Computed values

crystal; symmetry; method; result
Ba2CaNbO6; No. 225; r²SCAN; average volume per atom 15.4 Å³/atom
MnAu8In2; No. 71; r²SCAN; "occupation n_5p per In atom 2.3; normalized first moment of the occupied In 5p projected density of states about EF -3.93 eV"
La5Pt2In4; No. 55; r²SCAN; "occupation n_5s per In atom 1.2; normalized first moment of the occupied In 5s projected density of states about EF -5.43 eV; occupation n_5p per In atom 2.0; normalized first moment of the occupied In 5p projected density of states about EF -1.70 eV"
Ca3Pd2Pt; No. 123; r²SCAN; "Ca–Pt nearest-neighbor distance 2.99 angstrom; Ca–Pd nearest-neighbor distance 3.03 angstrom"